Simulation summary

| Compound | System | Method | Remark | Isotropic Si-29 hyperfine coupling constant of the atom with the largest spin density, charge state +1 [MHz] |
|---|---|---|---|---|
| Si vacancy near the interface of SiO2 on Si(001) under 1.5% biaxial tension | Si side of interface 1, 7.6 Å in, site bound to 4 Si | HSE06 hybrid DFT | one site in one model; this method missed its lab check | -242.6 |